With PBEsol, we obtain for triangular 10-atom Cu islands on the (111) surface of Cu in Fm-3m (unreconstructed, one layer high on the crystal's own sites, 6×6 cell, one bounded by A steps (square microfacets) and one by B steps (triangular microfacets)) (remark: not checked against measurements; includes the corners and the periodic images) an energy of the A-step island relative to the B-step island of 76.0 meV and an excess energy of the island bounded by A steps over that bounded by B steps, per atomic spacing of total edge length of 5.7 meV.